First-principles data

[HSE06+SOC] mercury tin sulfide HgSnS (P21/m): intrinsic S at 300 K = 48 uV/K, intrinsic S at 600 K = 51 uV/K, intrinsic S at 900 K = 32 uV/K
[HSE06+SOC] CuGa3As2Te2 (P-4m2): thermopower S (undoped, a direction, 600 K) = -358 uV/K, thermopower S (undoped, a direction, 900 K) = -264 uV/K, Sc (undoped, 600 K) = -497 uV/K, Sc (undoped, 900 K) = -391 uV/K